triclinic tungsten(VI) oxide (P1̄) by r2SCAN+U → static permittivity 42.2; vs observed: WO3 (P21/c): static permittivity 300
fergusonite yttrium niobate by HSEsol → static permittivity 18.7
CdAu2SiS4 (I-42d) by r2SCANh → static permittivity 5.5
SrZnTaN3 (Cc) by hybrid DFT (HSE06) → static permittivity 12.3
Ti₁₀SiO₂₂ (C2) by r2SCANh → static permittivity 35.7
Zn₈Si₁₈O₄₁(BO₃)₂ (C2) by DFT (r2SCAN) → static permittivity 4.5
NpWO6 (P4/nmm) by r2SCAN+U, with HSE06's ε∞ → static permittivity 4.7
stannous oxide (P6₃mc) by DFT (r2SCAN) → static permittivity 10.9; vs observed: SnO (tP4, P4/nmm): static permittivity 9.72